First-principles data

LAK on r2SCAN geometries predicts that an O atom (bonded to 1 In and 2 Ga; 3.47 Å from the defect) at interstitial H (charge -1; as H on metal; nearest metals In at 1.8 Å, Zn at 2.0 Å, Zn at 2.5 Å, Ga at 3.2 Å and Zn at 3.2 Å) in non-crystalline InGaZnO4 formed by cooling at 270 kelvin per picosecond (remark: such values missed their lab check; a learned potential made the glass; usually not the lowest form at this charge; includes a lasting rearrangement of the glass; the sign means little, as η is near 1) has a quadrupole coupling C_Q of ¹⁷O of -4.16 MHz.
LAK on r2SCAN geometries predicts that a Zn atom (bonded to 3 O; to 4 O without the defect; 2.43 Å from the defect) at an O vacancy (charge 0; the missing O was bonded to 2 In and 2 Zn; nearest metals Zn at 1.6 Å, In at 1.9 Å, In at 2.2 Å, Zn at 2.4 Å and In at 3.5 Å) in amorphous In-Ga-Zn-O (In:Ga:Zn = 2:1:1) (remark: such values missed their lab check; a learned potential made the glass) has a quadrupole coupling C_Q of ⁶⁷Zn of 57.4 MHz.
transition-state theory on r2SCAN-D4//PBE0-D3(BJ) predicts that the gas-phase reaction Zn(OtBu)2 + HF → ZnF(OtBu) + tBuOH (remark: not checked against measurements; the saddle lies below the separated products; the reactants first form a complex; the barrier from the reactants' complex may be much higher; at the collision or kT/h limit) has a log10 of the rate per molecule in s⁻¹ under 100 Pa of the co-reactant (300 °C) of 6.9 and a log10 of the rate per molecule in s⁻¹ under 100 Pa of the co-reactant (400 °C) of 6.9.
r2SCAN with HSE06 band edges predicts that P substituting for Cu in cuprite (cuprous oxide) (remark: such peaks were too low in GaN) has an emission peak if radiative (electron capture at charge +2) of 1.59 eV.